Calculated properties

compound, system, method, remark, harmonic wavenumber of the band's lowest mode [cm-1], harmonic wavenumber of the band's highest mode [cm-1]
aminated monoclinic-phase HfO₂(001) surface with 3.8 nm⁻² bridging NH₂ plus 3.8 nm⁻² bridging OH, "band of the twist of NH2 bonded to two Hf (mixed with the wag of NH2 bonded to two Hf; 2 modes per cell) at the reacting site before the step N-H* + MoO2Cl2 → N-MoO2Cl* + HCl, 1.1 nm² cell", r2SCAN+rVV10, such values missed their lab check in r2SCAN+rVV10, 682, 692
"Si (001) (2×1 phase, H-capped elsewhere)", "band of the bend of GeH bonded to three Si (2 modes per cell) at the reacting site after the step H2O(g) → OH* + H* (at the two atoms of one dimer (bare Si and bare Ge)), 2.4 nm² cell", r2SCAN+rVV10, the product may have lower forms, 548, 562
α-cristobalite SiO₂(101) surface with 4.9 single silanol groups per nm², "band of the C-C stretch of CH bonded to two C and Hf (mixed with the bend of CH bonded to two C and Hf; the higher in wavenumber of 2 such; 4 modes per cell) at the reacting site before the step O-Hf(C5H5)2Cl* + H2O → O-Hf(C5H5)2(OH)* + HCl (earlier: HfCp2Cl2 binds at O-H and loses Cl as HCl), 1.6 nm² cell", r2SCAN+rVV10, such values missed their lab check in r2SCAN+rVV10, 1391, 1401
"Ir(111), with a quarter layer of O in fcc hollows (2×2)", "band of the bend of CH bonded to two C and Ru (mixed with the C-C stretch of CH bonded to two C and Ru; the 4th highest in wavenumber of 6 such; 2 modes per cell) at the reacting site after the step RuCp2 → Ru(C5H5)* + C5H5*, 1.0 nm² cell", r2SCAN+rVV10, such values missed their lab check in r2SCAN+rVV10; the product may have lower forms, 1009, 1017
hydroxylated alpha-Al₂O₃ (0001) carrying 15.3 × 10¹⁴ bridging OH/cm², "band of the rock of CH3 bonded to Si (the 2nd highest in wavenumber of 3 such; 2 modes per cell) at the reacting site before the step O-SiMe3* + AlMe3 → O-AlMe2* + SiMe4 (earlier: SiMe3(NMe2) binds at O-H and loses NMe2 as HNMe2), 1.4 nm² cell", r2SCAN+rVV10, such values missed their lab check in r2SCAN+rVV10, 758, 763
(0001)-oriented β-Si₃N₄ with 6.0 NH₂ and 6.0 NH surface species per nm², "band of the symmetric N-C stretch of CH3 bonded to N (2 modes per cell) at the reacting site after the step N-H* + HfCp(NMe2)3 → N-Hf(C5H5)(NMe2)2* + HNMe2, 1.5 nm² cell", r2SCAN+rVV10, such values missed their lab check in r2SCAN+rVV10; the product may have lower forms, 962, 977